Simulation summary

Crystal & Symmetry & System & Theory & Remark & Result & lab value \\
\hline
SnIn3 & Cmmm & (010)-plane biaxial strain: +0.75% & LDA & without LO-TO splitting & ω_max(Γ) 117 cm-1 & - \\
Cd2SnSiO6 & Fm-3m & - & MACE-MPA-0 (machine-learned potential) & - & volume per atom 11.1 Å³ per atom & - \\
W2SSe3 & P-6m2 & - & SevenNet-l3i5+D3(BJ) (machine-learned potential) & - & volume per atom 19.3 Å³ per atom & - \\
GeSiCSn & R3m & - & PET-OMAD-S (machine-learned potential) & - & ΔH_f 0.44 eV/atom & - \\
Pb3PtSe3Te & P4/mmm & - & RPBE & - & volume per atom 29.6 Å³ per atom & - \\
SnZrSr2O6 & I4/m & - & HSE06@PBE & - & calculated VBM–CBM gap 6.04 eV & - \\
PdCo3 & Pmmm & - & PW91 & doubtful: it includes the strain energy of another functional's geometry & ΔH_f 0.07 eV/atom & - \\
wurtzite CdTe & P63mc & - & SevenNet-l3i5 (machine-learned potential) & - & bulk modulus 37 GPa & CdTe (phase not stated): bulk modulus 42.4 GPa (298 K, adiabatic, from measured elastic constants) \\
TiO2 & I-42d & on the lattice of SnO2 & PBEsol & - & softest optical mode frequency at q = 0 (negative if unstable) 35.84 cm-1; mean clamped-ion dielectric constant 3.304; long-wavelength refractive index n_∞ averaged over polarisation directions 1.818 & unstrained TiO2 (anatase, I41/amd): refractive index 2.52 (powder, pigment); unstrained TiO2 (rutile, P42/mnm): electronic permittivity 7.37 (weighted mean over directions) \\
AlGdO3 & P3m1 & at the lattice parameters of GdScO3 & LDA & - & magnetization M 1.40 μB/atom & - \\
CuFeMn2Sb2 & R3m & - & SCAN & - & magnetization M 1.60 μB/atom & - \\
Mn3PtNi2Sb3 & P3m1 & -1% biaxial strain in the (0001) plane & PBEsol & - & ε_⊥ (normal to the (0001) plane) 1.010 % & - \\